r²SCAN gives Ta8B11 [Imm2, No. 44] a surface energy of the lowest termination of the easiest face at the B-rich limit of 3.23 J/m². HSE06 gives Bi3SbTe6 [P21/m] a calculated band gap of 0.91 eV.